Crystal & Space group & System & Method & Remark & Segregation energy per Sc atom from the bulk to the relaxed fracture surface (negative for an embrittler) [eV] & Change in relaxed work of separation ΔW_sep/W_sep,0 relative to the pure crystal [%] & Relaxed cleavage energy (sum over both faces) [J/m^2] \\
\hline
GaN (gallium(III) nitride) & P63mc & brittle cleavage along a (10-10) sheet of Sc solutes occupying Ga lattice sites, WZ phase, Sc coverage of the plane 1.51 nm⁻² = 1 per 4 primitive surface cells, cell charge q = 0, interlayer distance at the cut 1.84 Å, both surfaces Ga–N terminated & DFT (r2SCAN) & not checked against measurements & -0.51 & -3.3 & 3.59 \\